Within RPBE//r2SCAN+rVV10, the reaction H(surface) + 1/2 Br2(g) → Br(surface) + 1/2 H2(g) on diamond(100)-(2×1), with one H on each dimer atom, after replacing 15.8 H per nm² by Br (A = 1.01 nm² per surface cell) (remark: r2SCAN+rVV10 missed its lab check on metals; a rebuilt layer, which a real surface needn't reach) is found to have an integral reaction energy at this coverage, averaged from zero coverage of 1.91 eV.
Within rev-vdW-DF2//r2SCAN+rVV10, the reaction 1/2 F2(g) → F(surface) on F-covered 4H-SiC(112̄0) (bare starting surface, 11.2 F nm⁻²) (A = 1.07 nm² per surface cell) (remark: r2SCAN+rVV10 missed its lab check on metals; a rebuilt layer, which a real surface needn't reach) is found to have an integral reaction energy at this coverage, averaged from zero coverage of -4.37 eV and a mean energy change of the reaction on going from 7.5 nm⁻² to this coverage of -4.46 eV.
The reaction N(g) → N(surface) on initially bare Ru(10-10), after adsorbing 8.7 N per nm² (0.92 nm² cell) was studied in rev-vdW-DF2//r2SCAN+rVV10 (remark: r2SCAN+rVV10 missed its lab check; r2SCAN+rVV10's magnetism here may be an artefact), where its integral reaction energy at this coverage, averaged from zero coverage equals -5.78 eV.
Within HSE06//r2SCAN+rVV10, the reaction O(surface) + Cl2(g) → 2 Cl(surface) + 1/2 O2(g) on Cl-substituted hexagonal La₂O₃(0001), initially bare, with 1.7 O per nm² each swapped for 2 Cl (A = 1.20 nm² per surface cell) (remark: not checked against measurements) is found to have an integral reaction energy at this coverage, averaged from zero coverage of -1.87 eV.
The reaction 1/2 F2(g) → F(surface) on clean Ir(100) surface after uptake of 27.2 F atoms/nm² (A = 1.18 nm² per surface cell) was studied in RPBE//r2SCAN+rVV10 (remark: r2SCAN+rVV10 missed its lab check; a rebuilt layer, which a real surface needn't reach), where its integral reaction energy at this coverage, averaged from zero coverage equals -1.75 eV and its mean energy change of the reaction on going from 20.4 nm⁻² to this coverage equals -1.21 eV.
The reaction O(g) → O(surface) on initially bare Pd(111), after adsorbing 5.1 O per nm² (0.79 nm² cell) was studied in RPBE//r2SCAN+rVV10 (remark: r2SCAN+rVV10 missed its lab check; a rebuilt layer, which a real surface needn't reach; its electronic state is in doubt; r2SCAN+rVV10's magnetism here may be an artefact), where its integral reaction energy at this coverage, averaged from zero coverage equals -3.64 eV.
The reaction HCl(g) → HCl(surface, split or whole) on AlN(0001), with NH2 on three in four of the top Al atoms and NH3 on the rest, after adsorbing 2.0 HCl per nm² (1.00 nm² cell) was studied in r2SCAN+rVV10 (remark: not checked against measurements; a rebuilt layer, which a real surface needn't reach; the polar slab has an unscreened field), where its integral reaction energy at this coverage, averaged from zero coverage equals -1.57 eV and its mean energy change of the reaction on going from 1.0 nm⁻² to this coverage equals -1.68 eV.
The reaction I(g) → I(surface) on restructured form of adsorbate-free C54-TiSi₂(001) after adsorbing 3.8 I per nm² (A = 1.57 nm² per surface cell) was studied in r2SCAN+rVV10 (remark: not checked against measurements; a rebuilt layer, which a real surface needn't reach; r2SCAN+rVV10's magnetism here may be an artefact), where its integral reaction energy at this coverage, averaged from zero coverage equals -3.09 eV.
The reaction O(surface) + 2 HCl(g) → 2 Cl(surface) + H2O(g) on clean (001) surface of anatase TiO₂ with 3.1 O nm⁻² exchanged for Cl at a ratio of 2 Cl per O (A = 1.28 nm² per surface cell) was studied in rev-vdW-DF2//r2SCAN+rVV10 (remark: not checked against measurements; a rebuilt layer, which a real surface needn't reach; the starting surface has a lower form), where its mean energy change of the reaction on going from 1.6 nm⁻² to this coverage equals -0.83 eV.
Within r2SCAN+rVV10, the reaction HF(g) → HF(surface, split or whole) on rearranged amorphous SiO₂ with free OH groups after adsorption of 2.8 HF/nm² (A = 1.45 nm² per surface cell) (remark: not checked against measurements; a rebuilt layer, which a real surface needn't reach; its edge-sharing tetrahedra may be unusually reactive; one patch of a glass that a learned potential made) is found to have a mean energy change of the reaction on going from 1.4 nm⁻² to this coverage of -1.19 eV.
The reaction H2O(g) → O(surface) + H2(g) on clean Au(111) surface after uptake of 4.6 O atoms/nm² (A = 0.87 nm² per surface cell) was studied in r2SCAN+rVV10 (remark: this method missed its lab check; a rebuilt layer, which a real surface needn't reach), where its integral reaction energy at this coverage, averaged from zero coverage equals 2.34 eV.
The reaction O(surface) + Cl2(g) → 2 Cl(surface) + 1/2 O2(g) on initially bare Cu2O(111), after replacing 0.8 O per nm² by 2 Cl each (1.24 nm² cell) was studied in rev-vdW-DF2//r2SCAN+rVV10 (remark: not checked against measurements; a rebuilt layer, which a real surface needn't reach; its electronic state is in doubt), where its integral reaction energy at this coverage, averaged from zero coverage equals -2.32 eV.